Simulation summary

DFT (LDA) predicts that orthorhombic Ta6NbC7 (space group Immm) (biaxial ε∥ = +2%, (010) plane) has a density of states within about 0.4 eV of the Fermi level of 0.340 states/eV per atom.
DFT-PBEsol gives G-phase Zr6Co7Al16 (-0.5% strain applied along the [001] axis) a density of states within about 0.4 eV of the Fermi level of 0.710 states/eV per atom, an energy relative to the unstrained cell of -0.541 meV/atom and a uniaxial stress, positive in tension of 0.337 GPa.
DFT-PBEsol predicts that monoclinic Pt5Pd2NiSi8 (space group Pm) (+2.4% strain applied along the [010] axis) has a density of states within about 0.4 eV of the Fermi level of 0.274 states/eV per atom.
rev-vdW-DF2 predicts that orthorhombic Ti2PtNiSi2 (space group Pmn21) (biaxial ε∥ = -1.5%, (010) plane) has a density of states within about 0.4 eV of the Fermi level of 0.450 states/eV per atom.